Computed values

At the transition-state theory on optB88-vdW//r²SCAN+rVV10 level, the reaction GeCl4 → GeCl3* + Cl* on bare Ge(100), with buckled dimers (p(2×2)) (1.28 nm² cell, gas at 10 Pa) (remark: r2SCAN+rVV10 missed its lab check on sticking probabilities; a lower path may exist) shows an Arrhenius activation energy of the surface reaction starting from the adsorbed state at 250 °C of 0.23 eV, a log10(k/s⁻¹) from the adsorbed state at 250 °C of 10.0, a log10(k_rev/s⁻¹) at 250 °C of -8.5 and a log10 of the reaction probability per impingement at T = 250 °C of -1.4. At the transition-state theory on optB88-vdW//r²SCAN+rVV10 level, the reaction MoO2Br* + H2 → MoHO2* + HBr on β-Si3N4(0001) with 6.0 OH and 6.0 NH per nm², carrying the product of O-H* + MoO2Br2 → O-MoO2Br* + HBr (surface cell area 1.50 nm², p = 10 Pa) (remark: not checked against measurements; the reference surface relaxed to a lower form; the slab has a lower form) shows an Arrhenius activation energy of the surface reaction starting from the adsorbed state at 250 °C of 1.44 eV, a log10(k/s⁻¹) from the adsorbed state at 250 °C of -3.8, a log10(k_rev/s⁻¹) at 250 °C of 9.9, a k_B T² d ln k_des/dT for the gaseous product at 250 °C of 0.24 eV, a log10 of the rate coefficient for desorption of the gaseous product in s⁻¹ at 250 °C of 12.2 and a log10 of the reaction probability per impingement at T = 250 °C of -16.9.